Computed values

- In6AsSb5 (Pmm2, no. 25): DFT-r2SCAN (remark: doubtful: two programs disagree under PBEsol) density 5.570 g/cc